[PBEsol (partly with r²SCAN force constants) + T-matrix and Boltzmann transport] β-Ga2O3 (space group C2/m), Pb dopant on a Ga site (PbGa), octahedrally coordinated Ga site, q = +1, without phonon-carrier scattering, orientation-averaged (remark: the same calculation in r2SCAN missed its lab check on dopants that give free carriers; the defect's scattering is probably a little low): lattice thermal conductivity at room temperature for a defect concentration of 1 × 10¹⁷ cm⁻³ = 17.0 W m-1 K-1, phononic thermal conductivity at room temperature with 1 × 10¹⁸ defects per cubic centimeter = 16.9 W m-1 K-1, lattice thermal conductivity at room temperature for a defect concentration of 1 × 10¹⁹ cm⁻³ = 16.2 W m-1 K-1, lattice contribution to the thermal conductivity at room temperature with 1 × 10²⁰ defects per cm³ = 12.9 W m-1 K-1, lattice thermal conductivity at room temperature for a defect concentration of 1 × 10²¹ cm⁻³ = 6.95 W m-1 K-1
[r²SCAN + T-matrix and Boltzmann transport] 3C-SiC (space group F-43m), Ca on C's site, charge +2, Ca relaxed off the site, no free-carrier scattering (remark: this method missed its lab check on dopants that give free carriers; the defect's scattering is probably a little low; may not be converged in the phonon mesh): lattice thermal conductivity at room temperature for a defect concentration of 1 × 10¹⁷ cm⁻³ = 502 W m-1 K-1, phononic thermal conductivity at room temperature with 1 × 10¹⁸ defects per cubic centimeter = 477 W m-1 K-1, lattice thermal conductivity at room temperature for a defect concentration of 1 × 10¹⁹ cm⁻³ = 366 W m-1 K-1, lattice contribution to the thermal conductivity at room temperature with 1 × 10²⁰ defects per cm³ = 190 W m-1 K-1
[HSE06 (partly with r²SCAN force constants) + T-matrix and Boltzmann transport] InAs, Mn dopant on an In site (MnIn), net charge: -1, unpaired electrons: 5, free-carrier scattering omitted (remark: the same calculation in r2SCAN missed its lab check on dopants that give free carriers; the defect's scattering is probably a little low; leaves out scattering by the defect's spin or reorientation; the change in the bonds probably reaches beyond the atoms calculated): lattice thermal conductivity at room temperature for a defect concentration of 1 × 10¹⁷ cm⁻³ = 27.2 W m-1 K-1, phononic thermal conductivity at room temperature with 1 × 10¹⁸ defects per cubic centimeter = 27.1 W m-1 K-1, lattice thermal conductivity at room temperature for a defect concentration of 1 × 10¹⁹ cm⁻³ = 26.2 W m-1 K-1, lattice contribution to the thermal conductivity at room temperature with 1 × 10²⁰ defects per cm³ = 20.6 W m-1 K-1, lattice thermal conductivity at room temperature for a defect concentration of 1 × 10²¹ cm⁻³ = 10.3 W m-1 K-1
[r²SCAN + T-matrix and Boltzmann transport] monoclinic ZrO2 (space group P21/c), As on O's site, threefold O site, charge +5, As relaxed off the site, like an interstitial beside a vacancy, no free-carrier scattering, 1e20 defects/cm³, averaged over directions (remark: this method missed its lab check on dopants that give free carriers; the defect's scattering is probably a little low; the host's anharmonic force constants fit less well than usual): lattice thermal conductivity (T = 300 K, boundary mean free path Λ_b = 20 nm) = 3.89 W m-1 K-1, lattice thermal conductivity (T = 300 K, boundary mean free path Λ_b = 100 nm) = 5.12 W m-1 K-1, lattice thermal conductivity (T = 300 K, boundary mean free path Λ_b = 1000 nm) = 6.45 W m-1 K-1
[PBEsol (partly with r²SCAN force constants) + T-matrix and Boltzmann transport] rutile SnO2 (space group P42/mnm), Fe on Sn's site, charge -1, 5 unpaired electrons, no free-carrier scattering, 1e20 defects/cm³ (remark: the same calculation in r2SCAN missed its lab check on dopants that give free carriers; the defect's scattering is probably a little low; leaves out scattering by the defect's spin or reorientation): κ_L (⊥ c, 300 K) = 30.7 W m-1 K-1, c-axis lattice thermal conductivity κ_L at room temperature = 44.6 W m-1 K-1
[PBEsol (partly with r²SCAN force constants) + T-matrix and Boltzmann transport] InN, As dopant on a N site (AsN), direction-averaged value for charge-neutral defects (remark: the same calculation in r2SCAN missed its lab check; the host's gap nearly or wholly closes in this functional): lattice thermal conductivity at room temperature for a defect concentration of 1 × 10¹⁷ cm⁻³ = 112 W m-1 K-1, phononic thermal conductivity at room temperature with 1 × 10¹⁸ defects per cubic centimeter = 109 W m-1 K-1, lattice thermal conductivity at room temperature for a defect concentration of 1 × 10¹⁹ cm⁻³ = 93.1 W m-1 K-1, lattice contribution to the thermal conductivity at room temperature with 1 × 10²⁰ defects per cm³ = 53.2 W m-1 K-1, lattice thermal conductivity at room temperature for a defect concentration of 1 × 10²¹ cm⁻³ = 19.7 W m-1 K-1
[HSE06 (partly with r²SCAN force constants) + T-matrix and Boltzmann transport] monoclinic HfO2 (space group P21/c), Au dopant on a Hf site (AuHf), charge -3, off-site Au (interstitial–vacancy-like), no free-carrier scattering, 1×10²⁰ cm⁻³, a < b < c (remark: the same calculation in r2SCAN missed its lab check on dopants that give free carriers; the defect's scattering is probably a little low; the host's anharmonic force constants fit less well than usual): lattice thermal conductivity along the a axis at room temperature = 8.52 W m-1 K-1, κ_ph (∥ b, T = 300 K) = 8.85 W m-1 K-1, lattice contribution to the thermal conductivity normal to both the a and b axes at room temperature = 7.36 W m-1 K-1
[r²SCAN + T-matrix and Boltzmann transport] beta-Si3N4, Ir dopant on a Si site (IrSi), defects of charge +1 at 1×10²⁰ cm⁻³, no scattering by free electrons or holes, mean over crystal directions (remark: this method missed its lab check on dopants that give free carriers; this method makes the pure crystal's conductivity far too high): lattice thermal conductivity at room temperature with defect scattering from the mass difference only = 66.9 W m-1 K-1
[r²SCAN + T-matrix and Boltzmann transport] GaN, Au dopant on a Ga site (AuGa), defects of charge -2 at 1×10²⁰ cm⁻³, no scattering by free electrons or holes, mean over crystal directions (remark: this method missed its lab check on dopants that give free carriers): lattice thermal conductivity at room temperature with defect scattering from the mass difference only = 109 W m-1 K-1
[PBEsol (partly with r²SCAN force constants) + T-matrix and Boltzmann transport] AlN, As dopant on an Al site (AsAl), orientation-averaged, net charge -1 e, 1 unpaired e⁻, free-carrier scattering not included (remark: the same calculation in r2SCAN missed its lab check on dopants that give free carriers; the defect's scattering is probably a little low; leaves out scattering by the defect's spin or reorientation; rough, as it's largely extrapolated to long waves; from a small supercell, whose images affect the defect strongly): lattice thermal conductivity at room temperature for a defect concentration of 1 × 10²¹ cm⁻³ = 28.5 W m-1 K-1
[PBEsol (partly with r²SCAN force constants) + T-matrix and Boltzmann transport] ZnSe, C dopant on a Se site (CSe), N_defect = 1e20 cm^-3, charge state -2, free-carrier scattering omitted (remark: the same calculation in r2SCAN missed its lab check on dopants that give free carriers; the defect's scattering is probably a little low): lattice thermal conductivity (T = 300 K, boundary mean free path Λ_b = 20 nm) = 3.14 W m-1 K-1, lattice thermal conductivity (T = 300 K, boundary mean free path Λ_b = 100 nm) = 6.03 W m-1 K-1, lattice thermal conductivity (T = 300 K, boundary mean free path Λ_b = 1000 nm) = 10.7 W m-1 K-1
[HSE06 (partly with r²SCAN force constants) + T-matrix and Boltzmann transport] MgO (space group Fm-3m), interstitial Al, charge +1, no free-carrier scattering, 1e20 defects/cm³ (remark: the same calculation in r2SCAN missed its lab check on dopants that give free carriers; the defect's scattering is probably a little low): lattice thermal conductivity (T = 300 K, boundary mean free path Λ_b = 20 nm) = 12.9 W m-1 K-1, lattice thermal conductivity (T = 300 K, boundary mean free path Λ_b = 100 nm) = 17.9 W m-1 K-1, lattice thermal conductivity (T = 300 K, boundary mean free path Λ_b = 1000 nm) = 23.2 W m-1 K-1
[r²SCAN + T-matrix and Boltzmann transport] ZnInGaO4 (space group R3m), Ir dopant on an In site (IrIn), ordered supercell, charge state 0, isotropic average (remark: this method missed its lab check; the real, disordered material conducts heat much less well): lattice thermal conductivity at room temperature for a defect concentration of 1 × 10¹⁷ cm⁻³ = 24.0 W m-1 K-1, phononic thermal conductivity at room temperature with 1 × 10¹⁸ defects per cubic centimeter = 24.0 W m-1 K-1, lattice thermal conductivity at room temperature for a defect concentration of 1 × 10¹⁹ cm⁻³ = 23.8 W m-1 K-1, lattice contribution to the thermal conductivity at room temperature with 1 × 10²⁰ defects per cm³ = 22.7 W m-1 K-1, lattice thermal conductivity at room temperature for a defect concentration of 1 × 10²¹ cm⁻³ = 17.3 W m-1 K-1